Simulation summary

Formula & Space group & expt. & Functional & Remark & Formation energy [eV/atom] \\
\hline
NaCsTe & #129 & - & r2SCAN meta-GGA & - & -0.93 \\
FeCo2Ni4Cu & #25 & - & DFT (PBEsol) & - & 0.01 \\
PbBiSbTe4 & #119 & - & r2SCAN meta-GGA & - & -0.16 \\
Zn3Sn2Te5 & #12 & - & DFT (PBEsol) & - & -0.19 \\
C11Si & Cm & - & rev-vdW-DF2 & doubtful: it includes the strain energy of another functional's geometry & 0.29 \\
BiAlPAs & #156 & - & DFT (PBE) & - & -0.12 \\
In2Au2O3S3 & #5 & - & DFT (PBE) & - & -0.48 \\
In4PAs2Sb & R3m & - & DFT (PBE) & - & -0.18 \\
LiBeP & #129 & - & PBE+D3(BJ) & - & -0.63 \\
V3Al2N & P4132 & - & DFT (PBEsol) & - & -0.70 \\
Cd2SnO4 & Fd-3m & - & MACE-MPA-0 (machine-learned potential) & - & -1.37 \\
NbWO4 & I-4m2 & - & DFT (PBE) & - & -2.16 \\
SnBiSbS4 & #160 & - & r2SCAN+SOC & doubtful: it includes the strain energy of another functional's geometry & -0.14 \\
Sn3C & P3m1 & - & DFT-LDA & - & 0.56 \\
Sn6C5Ge & P3m1 & - & r2SCAN meta-GGA & doubtful: it includes the strain energy of another functional's geometry & 0.73 \\
RbNiPO4 & #33 & - & PBE+U & - & -2.30 \\
CdSn5Se6 & #35 & - & PET-MAD-S 1.6 (machine-learned potential) & - & -0.31 \\
Ba2FeNbO6 & #123 & - & vdW-DF-C09 & doubtful: it includes the strain energy of another functional's geometry & -2.85 \\
Ta3W2C5 & C2/m & - & DFT (PBEsol) & - & -0.34 \\
Sc6Se2Te7 & C2/m & - & r2SCAN+rVV10 & doubtful: it includes the strain energy of another functional's geometry & -1.50 \\
CdSnO3 & Pnma & - & PBE+D3(BJ) & - & -1.33 \\
Ni3Ag3Sn2 & #6 & - & DFT (PBE) & doubtful: it includes the strain energy of another functional's geometry & 0.21 \\
ordered Cu3CrO4Br0.5Cl0.5 & #99 & - & DFT (PBE) & - & -0.94 \\
GeO2 & #141 & GeO2 (phase not stated): formation enthalpy -580 kJ/mol (298 K) & DFT (PBE) & - & -1.53 \\